DFT results

Compound, Theory, Pt-C distance in the transition state (breaking bond) [Å], Magnitude of the transition state's imaginary frequency (rigid slab) [cm-1], Net Bader charge on the adsorbate in the transition state [e], Zero-point correction to the forward barrier [eV]
reaction Pt(CH2)(CH3)2(Cp)* → Pt(CH3)2(Cp)* + CH2* on Pt(111), rev-vdW-DF2, 2.27, 239, 0.15, -0.06